Calculated properties

Calculations on Sn₂Mg₂Ca (I4/mmm) with r²SCAN yield an enthalpy of formation of -0.41 eV atom⁻¹.
Calculations on CaTi₂O₉P₂ (Pnma) with r²SCAN+U yield an enthalpy of formation of -3.03 eV atom⁻¹.
Calculations on NiTeO4 (Imma) with r²SCAN+U+rVV10 yield an enthalpy of formation of -1.10 eV atom⁻¹.
Calculations on Tm₂NdRb₃Se₆ (C2/m) with r²SCAN+rVV10 yield an enthalpy of formation of -2.02 eV atom⁻¹.
With r²SCAN, we obtain for Ga₃NbHf₄ (I4/mcm) an enthalpy of formation of -0.50 eV atom⁻¹.
With r²SCAN, we obtain for PtPd₂Co (P4/mmm) an enthalpy of formation of -0.02 eV atom⁻¹.
Calculations on Sn₂Ti₆Si (P-62m) with r²SCAN yield an enthalpy of formation of -0.51 eV atom⁻¹.
Calculations on Sn₄AuSb (Cmcm) with r²SCAN yield an enthalpy of formation of 0.06 eV atom⁻¹.
With r²SCAN, we obtain for La2NiSi (P21/m) an enthalpy of formation of -0.56 eV atom⁻¹.
Calculations on OsKSbO₆ (Imma) with r²SCAN yield an enthalpy of formation of -1.44 eV atom⁻¹.
Calculations on AlNi₂Ti₂Sb (I-42d) with r²SCAN yield an enthalpy of formation of -0.63 eV atom⁻¹.
With r²SCAN, we obtain for Ni₄ScGe₂ (P4₂/mnm) an enthalpy of formation of -0.49 eV atom⁻¹.
Calculations on KGeF₆ (R-3m) with r²SCAN yield an enthalpy of formation of -2.42 eV atom⁻¹.
Calculations on Rh2AuZn9 (P4/mmm) with r²SCAN yield an enthalpy of formation of -0.29 eV atom⁻¹.
Calculations on AlV₁₂As₃ (Pmmm) with r²SCAN yield an enthalpy of formation of -0.44 eV atom⁻¹.
With r²SCAN, we obtain for SnAu₆Li₅ (Immm) an enthalpy of formation of -0.48 eV atom⁻¹.
With r²SCAN, we obtain for ScY₃K₄O₈ (R-3m) an enthalpy of formation of -3.00 eV atom⁻¹.
Calculations on Cs₄B₉S₉ (P-1) with r²SCAN yield an enthalpy of formation of -0.91 eV atom⁻¹.
With r²SCAN, we obtain for Ti4MnCo3 (P4/mmm) an enthalpy of formation of -0.35 eV atom⁻¹.
Calculations on SnNi₂Ce₂ (Immm) with r²SCAN yield an enthalpy of formation of -0.50 eV atom⁻¹.
Calculations on Zn₅Ag₂La (Immm) with r²SCAN yield an enthalpy of formation of -0.18 eV atom⁻¹.
Calculations on Al₂GaPd₄La (R-3m) with r²SCAN yield an enthalpy of formation of -0.81 eV atom⁻¹.
Calculations on Be₃Co (I4/mmm) with r²SCAN yield an enthalpy of formation of -0.22 eV atom⁻¹.
With r²SCAN, we obtain for Ga₂ZnRh₄Cr (P4/mmm) an enthalpy of formation of -0.59 eV atom⁻¹.